Calculated properties

When the Mg-vacancy pair (Mg_Si–V_N) in β-silicon nitride (charge -2, spin 1/2, on the N site with 3 Si at a mean 1.73 Å, about Cs symmetry, nucleus: N with 3 Si at 1.72 to 1.77 Å, 3.59 Å from the atom with the most spin, mean of 2 alike) is calculated with r²SCAN on HSE06 geometries, the quadrupole coupling eQVzz/h of ¹⁴N is -2.23 MHz and the net spin on the atom (in its Voronoi cell) is 0.016 electrons.